crystalline LaF3 (P-3c1), etch reaction LaF3(s) + 2 HNMe2(g) → LaF(NMe2)2(g) + 2 HF(g); HSE06-D3(BJ)//r²SCAN+rVV10 (remark: only r2SCAN+rVV10 has a lab check's verdict); overall reaction energy per removed atom 7.29 eV
OSiMe3/OH-terminated a-SiO2 (2.1 and 2.1 groups/nm², respectively), band of the antisymmetric Si-O stretch of O bonded to two Si (the 2nd highest in wavenumber of 3 such; one mode per cell), simulation cell of 1.5 nm²; DFT (PBEsol) (remark: not checked against measurements; one small patch, and a learned potential made the glass); absolute IR intensity A per cell (E-field perpendicular to the surface) 190 km/mol
the second transition state in the aqueous cleavage of the Si-Si bond of SiH2(OH)-SiH2PH2 (a cluster model of phosphorus-doped silicon) by water, 3 further explicit waters, in pure water, direct path with no adduct; at this point: H transfer; B3LYP-D4/C-PCM; interatomic distance r(Si-Si) for the bond to the departing group 3.980 angstrom; absolute value of the imaginary frequency 967 cm⁻¹
orthorhombic TiSi2 (titanium disilicide) (Fddd), Ge substituting for Si at the (001) stacking fault, fault vector 1/4[110], cell axes ordered b < a < c; r2SCAN meta-GGA (remark: not checked against measurements); E_seg at the site nearest the fault plane, negative for binding -0.023 eV
interstitial H near the interface of SiO2 on Si(110), 0.0 Å into the Si from interface 2, bonded to 1 O at charge +1, bonded to 1 Si at charge -1; HISS (remark: one site in one model; a metastable level in HSE06; a charge may be bound only by the small cell; the same calculation in HSE06 missed its lab check); ε(0/-1) − E_VBM, Si 0.90 eV
amorphous gallium zinc oxide with an atomic Ga:Zn ratio of 2:1, Ga atom (bonded to 4 O; 3.31 Å from the defect) at an O vacancy holding one H (charge +1; as H on metal; the missing O was bonded to 3 Ga; nearest metals Ga at 1.8 Å, Ga at 2.0 Å, Ga at 2.3 Å, Ga at 3.3 Å and Zn at 3.4 Å); HSE06 on r²SCAN geometries (remark: such values missed their lab check; a learned potential made the glass); ⁷¹Ga C_Q 19.3 MHz
the gas-phase dissociation Nb(OMe) → Nb + OCH3; ωB97M-V//ωB97X-D3(BJ) (remark: not checked against measurements); BDE at 0 K 4.14 eV
Ag atom dissolved interstitially in amorphous Ta4N5, initial guess: largest voids, structure relaxed, mean across sites; r2SCAN meta-GGA (remark: a learned potential made the glass); QB(Ag), relaxed site -0.17 e; Ag Bader volume at the local minimum 18.5 Å³; atomic magnetic moment of Ag at a local energy minimum 0.0 μ_B; d_min(Ag–X) at rest, X = any neighbouring atom 2.33 angstrom